TaTl₂SI₅ (I4mm, no. 107) was studied in HSE06 hybrid DFT, where its density equals 5.630 g/cm³, its mean distance to the nearest neighbour equals 2.852 Å, its lattice constant a equals 7.959 Å, its lattice constant c equals 11.70 Å and its mean distance from Tl to its 12 nearest neighbours equals 4.085 Å. Within r2SCAN meta-GGA, Ga₂Mo₃ZrC₂ (P3m1, no. 156) is found to have a density of 8.027 g/cm³, a mean distance to the nearest neighbour of 2.296 Å, a lattice constant a of 3.136 Å, a lattice constant c of 13.17 Å and a mean distance from the Zr site to its 3 nearest neighbours of 2.257 Å.